Simulation summary

Calculations on SnGaYSi in P4/mmm ((110) in-plane biaxial strain of +2%) with r2SCAN yield a V/N of 21.8 A^3/atom.
Calculations on GaCoLuO4 in Cm (pressurized to 6 GPa) with Hartree-Fock yield a calculated VBM–CBM gap of 12.68 eV.
With r2SCAN, we obtain for V2FeSi2 in P4/mbm a refractive index at 589 nm of 2.979, a refractive index at 193 nm of 2.167 and an optical constant k at λ = 193 nm of 1.949.
Calculations on C8H12O4 in P-1 (at 4 GPa) with r²SCAN+D3(BJ) (remark: without LO-TO splitting) yield a highest optical phonon frequency at Γ of 3614 cm^-1.